DFT results

r2SCAN+rVV10 predicts that the band of the bend of OH bonded to Si (mixed with the Si-O stretch of OH bonded to Si; the lower in wavenumber of 2 such; 3 modes per cell) at the reacting site after the step Hf-O-H* + TiCl4 → Hf-O-TiCl3* + HCl (earlier: HfCl4 binds at O-H and loses Cl as HCl, then H2O replaces the grafted group's Cl with OH, releasing HCl (three times)) on OH-terminated α-cristobalite SiO2(101) with 4.9 single Si-OH groups per nm² (1.6 nm² surface cell) (remark: such values missed their lab check in r2SCAN+rVV10; the product may have lower forms) has a harmonic vibrational frequency of the band's lowest mode of 862 cm⁻¹, an upper end of the band's harmonic frequency range of 905 cm⁻¹, an ω_harm for an E-field along the surface normal of 877 cm⁻¹ and a band position (harmonic, electric vector parallel to the surface) of 892 cm⁻¹.
r2SCAN+rVV10 gives the band of the antisymmetric deformation of SnH3 bonded to Si (2 modes per cell) at the reacting site after the step SnH4(g) → SnH3* + H* (at two bonded surface atoms (bare Si and bare Si)) on otherwise H-covered Si(110) (1.3 nm² cell) (remark: the product may have lower forms) a harmonic vibrational frequency of the band's lowest mode of 715 cm⁻¹ and an upper end of the band's harmonic frequency range of 725 cm⁻¹.
r2SCAN+rVV10 predicts that the band of the antisymmetric deformation of CH3 bonded to Ga (4 modes per cell) at the reacting site after the step GaMe3 → GaMe2* + Me* on bare (0001)-oriented Ru (1.0 nm² surface cell) (remark: such values missed their lab check in r2SCAN+rVV10; the product may have lower forms) has a harmonic vibrational frequency of the band's lowest mode of 1405 cm⁻¹ and an upper end of the band's harmonic frequency range of 1440 cm⁻¹.
r2SCAN+rVV10 gives the band of the antisymmetric C-H stretch of CH3 bonded to N (the higher in wavenumber of 2 such; 3 modes per cell) at the reacting site after the step S-H* + Hf(NMe2)4 → S-Hf(NMe2)3* + HNMe2 on Ge(100)-(2×1):H,SH (one of each per dimer, SH at the same end of every dimer in a row) (1.3 nm² surface cell) (remark: the product may have lower forms) a harmonic vibrational frequency of the band's lowest mode of 3082 cm⁻¹ and an upper end of the band's harmonic frequency range of 3086 cm⁻¹.
r2SCAN+rVV10 gives the band of the rock of NH2 bonded to Si (4 modes per cell) at the reacting site after the step Mo(CO)6 → Mo(CO)5* + CO on β-Si3N4(0001) with 6.0 NH2 and 6.0 NH per nm² (1.5 nm² cell) (remark: such values missed their lab check in r2SCAN+rVV10; the product may have lower forms) a harmonic vibrational frequency of the band's lowest mode of 854 cm⁻¹ and an upper end of the band's harmonic frequency range of 895 cm⁻¹.
r2SCAN+rVV10 gives the band of the antisymmetric La-O stretch of O bonded to three La and Si (2 modes per cell) at the reacting site after the step SiMe3(NMe2) → SiMe3* + NMe2* on bare La2O3(0001) in its hexagonal phase (1.2 nm² surface cell) (remark: such values missed their lab check in r2SCAN+rVV10; the product may have lower forms; less sure, as it couples to atoms that were held) a harmonic vibrational frequency of the band's lowest mode of 344 cm⁻¹ and an upper end of the band's harmonic frequency range of 351 cm⁻¹.
r2SCAN+rVV10 predicts that the band of the antisymmetric Si-C stretch of CH3 bonded to Si (mixed with the Al-O stretch of OH bonded to two Al; 2 modes per cell) at the reacting site before the step O-SiMe3* + Al2Me6 → O-Al2Me5* + SiMe4 (earlier: SiMe3(NMe2) binds at O-H and loses NMe2 as HNMe2) on hydroxylated α-Al2O3(0001) surface with 15.3 bridging OH groups per nm² (1.4 nm² surface cell) (remark: such values missed their lab check in r2SCAN+rVV10) has a harmonic vibrational frequency of the band's lowest mode of 661 cm⁻¹ and an upper end of the band's harmonic frequency range of 667 cm⁻¹.
r2SCAN+rVV10 predicts that the band of the umbrella of CH3 bonded to N (mixed with the antisymmetric deformation of CH3 bonded to Si; 2 modes per cell) at the reacting site after the step SiMe3* → SiMe2* + Me* (earlier: SiMe3(NMe2) dissociates at its bond to NMe2) on bare Ir(111) (1.0 nm² cell) (remark: such values missed their lab check in r2SCAN+rVV10; the product may have lower forms) has a harmonic vibrational frequency of the band's lowest mode of 1410 cm⁻¹ and an upper end of the band's harmonic frequency range of 1441 cm⁻¹.